Computed values

At the PBE0-D3(BJ)//ωB97X-D3(BJ) level, the gas-phase ion-pair formation e⁻ + AlH3(thf) → AlH3⁻ + THF⁺ + e⁻ (thf: tetrahydrofuran) (remark: not checked against measurements) shows an Eth (thermochemical, 0 K) of 9.60 eV.
At the CCSD(T)//ωB97X-D3(BJ) level, the gas-phase ion-pair formation e⁻ + CH2ClCH2Cl → CH2ClCHCl⁺ + H⁻ + e⁻ (parent molecule: 1,2-dichloroethane) (remark: not checked against measurements) shows an Eth (thermochemical, 0 K) of 11.60 eV.